1. hydrogen-terminated silicon (111) surface (one H per topmost atom) after replacing 0.9 hydrogen atoms per square nanometer with chlorine, recoil ejection of SiCl from the surface, COM kick to SiCl along the outward normal, 3 Si-Si bonds to slab, group's Si at depth 2.09 Å from topmost atom, A_cell = 1.15 nm², T = 0 K: r2SCAN+rVV10 on r2SCAN geometries (remark: the same calculation in r2SCAN missed its lab check on differences between elements' cohesive energies) frozen-atom removal energy (to take neutral SiCl far away with every atom frozen) 6.54 eV